Within r²SCAN+rVV10, the rubidium mercury rhodium chloride RbHgRhCl$_{6}$ [Imma] is found to have a formation energy of -1.1 eV/atom.
the silver zinc fluoride AgZnF$_{3}$ [Pm$\bar{3}$m] was studied in GGA-PBE, where its formation energy equals -1.7 eV/atom.
Within r²SCAN+rVV10, BaSrBiS4 [Cm] is found to have a formation energy of -1.6 eV/atom.
Within r²SCAN, La$_{4}$Y$_{7}$Mg$_{7}$Cu$_{2}$ intermetallic [P4mm] is found to have a formation energy of -0.1 eV/atom.
H$_{2}$OI$_{3}$Cl [P2$_{1}$] was studied in PBE+D3, where its formation energy equals -0.5 eV/atom.
the lithium copper nitride Li$_{2}$CuN [P$\bar{3}$m1] was studied in r²SCAN+rVV10, where its formation energy equals -0.3 eV/atom.
the iron cobalt phosphide FeCoP$_{2}$ [Pmc2$_{1}$] was studied in r²SCAN, where its formation energy equals -0.5 eV/atom.
Ca$_{2}$Ge$_{2}$F [C2/m] was studied in r²SCAN, where its formation energy equals -1.7 eV/atom.
the titanium rhenium silicide TiReSi [P$\bar{6}$2m] was studied in r²SCAN, where its formation energy equals -0.8 eV/atom.
Within r²SCAN+rVV10, the sodium carbide NaC$_{9}$ [Cmmm] is found to have a formation energy of 0.0 eV/atom.
CaMnIrO6 [P-31c] was studied in r²SCAN, where its formation energy equals -1.8 eV/atom.
Within r²SCAN+D4, As$_{3}$OS$_{5}$I [P$\bar{1}$] is found to have a formation energy of -0.2 eV/atom.
ScNb3O6 [P6322] was studied in r²SCAN, where its formation energy equals -2.9 eV/atom.
Within r²SCAN, Na$_{2}$HgSiS$_{4}$ [I$\bar{4}$] is found to have a formation energy of -0.9 eV/atom.
BiOsTcO6 [P312] was studied in r²SCAN, where its formation energy equals -1.3 eV/atom.
NaMoOF$_{2}$ [Imma] was studied in r²SCAN, where its formation energy equals -2.2 eV/atom.